When Nb12Mn3Sn (space group Fm-3) is calculated with r2SCAN meta-GGA, the net moment is 0.27 μB/atom.
We ran r2SCAN meta-GGA on Ga2HfO5 (space group C2/c) and found that its net moment is 0.00 μB/atom.
When Rb3AsTeS3 (space group Pnma) is calculated with r2SCAN meta-GGA, the net moment is 0.00 μB/atom.
We ran r²SCAN+rVV10 on TiSn3O5 (space group P-1) and found that its net moment is 0.00 μB/atom.